Computed values

According to PET-MAD-S 1.6 (machine-learned potential), Ru3Rh [P-6m2] (-1.5% biaxial strain in the (0001) plane) has a minimum optical phonon frequency ω_min at the Γ point (imaginary modes negative) of 118.4 cm-1. According to r2SCAN meta-GGA, Lu2 O9 Sc3 Y1 [P3m1, #156] (-1.5% (0001) biaxial strain) has a conduction-band effective mass of 1.32 mₑ.